r2SCAN + spin-orbit coupling gives β-BaAlF5 a valence-band spin-splitting energy of 0.00 meV, an α (VB spin splitting) of 0.00 eV Å, a spin splitting of the conduction band of 0.00 meV and a conduction band spin splitting parameter α_c of 0.00 eV Å.